According to DFT (r2SCAN), a (0 1 0) slab of Zn2CdO3 in Cc (10.1 Å thick) has a CBM depth below vacuum of 4.70 eV.
At the DFT (r2SCAN) level, Zn replacing Hg in a sheet of ordered Cd0.5Hg0.5Te (1 in every 8 substituted) shows a CBM depth below vacuum of 3.83 eV.
According to hybrid DFT (HSE06), the (110) surface of Ag2SnTe3 in Cmc21 (20.2 Å film) has a CBM depth below vacuum of 4.37 eV.
According to DFT (r2SCAN), a (1 1 0) slab of GaAgScLa in F-43m (5.1 Å thick) has a CBM depth below vacuum of 2.72 eV.
According to DFT (r2SCAN), a (0 0 1) slab of ordered Mg0.5Zn0.5O in I41/amd (10.6 Å thick) has a CBM depth below vacuum of 2.61 eV.
At the vdW-DF-cx level, a two-dimensional (2D) nanosheet of ordered In0.5Ga0.5Se in P3m1 (3-layer) (remark: doubtful) shows a CBM depth below vacuum of 4.60 eV.
At the DFT (r2SCAN) level, a (1 0 0) slab of AlGa3BAs5 in Imm2 (7.7 Å thick) shows a CBM depth below vacuum of 4.43 eV.
According to DFT (PBEsol), a (11-20) slab of Bi2UO6 in P-3m1 (5.8 Å thick) has a CBM depth below vacuum of 3.84 eV.
At the DFT (r2SCAN) level, a (10-10) slab of PbZnF6 in R-3 (7.6 Å thick) shows a CBM depth below vacuum of 7.85 eV.
According to r2SCAN+rVV10, a (0 0 1) slab of Sc2YN3 in P4/nmm (13.8 Å thick) has a CBM depth below vacuum of 2.50 eV.
According to r2SCAN+D3(BJ), a two-dimensional (2D) nanosheet of Zr2HfS3Te3 in P1 (3-layer) has a CBM depth below vacuum of 5.08 eV.
According to DFT (r2SCAN), a (0 1 0) slab of VTa2O6 in C2/m (7.4 Å thick) has a CBM depth below vacuum of 2.46 eV.
According to HISS, a (0 1 0) slab of ordered Sr0.5Ca0.5O2 in C2/m (4.7 Å thick) has a CBM depth below vacuum of 0.75 eV.
According to r2SCAN+rVV10, the (010) surface of K2S2O5 in P21/m (12.3 Å film) has a CBM depth below vacuum of 2.26 eV.
According to r2SCAN+rVV10, a two-dimensional (2D) nanosheet of W2Nb2O11 in R-3m (number of layers: 1) has a CBM depth below vacuum of 6.44 eV.
According to HSEsol, a (1 0 0) slab of CdGe2O5 in P-1 (9.7 Å thick) has a CBM depth below vacuum of 4.64 eV.
According to hybrid DFT (HSE06), a (10-10) slab of Na3Sr3Sb2Bi in P-62m (7.1 Å thick) has a CBM depth below vacuum of 2.55 eV.
At the DFT (r2SCAN) level, the (0001) surface of CsNa2Bi in P-3m1 (11.4 Å film) shows a CBM depth below vacuum of 1.14 eV.
At the DFT (LDA) level, a (1 0 1) slab of TlSe-type TlS (10.2 Å thick) shows a CBM depth below vacuum of 3.97 eV.
At the hybrid DFT (HSE06) level, a (1 0 0) slab of ordered Ga0.2Al0.8P0.4As0.6 in Imm2 (5.9 Å thick) shows a CBM depth below vacuum of 4.87 eV.
At the hybrid DFT (HSE06) level, the (010) surface of Al2Si2O7 in C2/m (8.1 Å film) shows a CBM depth below vacuum of 2.40 eV.
At the r2SCAN+rVV10 level, a sheet of ZrOTe in P4/nmm (2 layers) shows a CBM depth below vacuum of 4.56 eV.
According to HISS, Te replacing I in a sheet of PtLaI (1 in every 8 substituted) (remark: doubtful) has a CBM depth below vacuum of 4.79 eV.
At the optPBE-vdW level, a (0 1 0) slab of ordered In0.25Ga0.75P0.25As0.75 in P1 (4.0 Å thick) shows a CBM depth below vacuum of 3.75 eV.
At the DFT (PBEsol) level, a (1 0 0) slab of MoCs2OBr5 in I4mm (7.5 Å thick) shows a CBM depth below vacuum of 4.69 eV.
At the DFT (r2SCAN) level, a two-dimensional (2D) nanosheet of SnZrS4 shows a CBM depth below vacuum of 5.30 eV.
At the r2SCAN+rVV10 level, a sheet of HfSeTe in P-3m1 (5 layers) shows a CBM depth below vacuum of 4.84 eV.
At the DFT (r2SCAN) level, a (1 0 0) slab of WSi2C3 in I-4m2 (6.2 Å thick) shows a CBM depth below vacuum of 5.09 eV.
At the hybrid DFT (HSE06) level, a (0 0 1) slab of AuAgTe in C2/m (5.6 Å thick) (remark: doubtful) shows a CBM depth below vacuum of 5.00 eV.
According to DFT (r2SCAN), a (0 1 0) slab of InTeS in P21/c (10.4 Å thick) has a CBM depth below vacuum of 4.53 eV.
According to DFT (PBEsol), a (1 1 0) slab of CuLa3O6 in P2/m (6.3 Å thick) has a CBM depth below vacuum of 4.22 eV.
At the r2SCAN+D3(BJ) level, a two-dimensional (2D) nanosheet of YPSe4 in P-1 (number of layers: 1) shows a CBM depth below vacuum of 4.45 eV.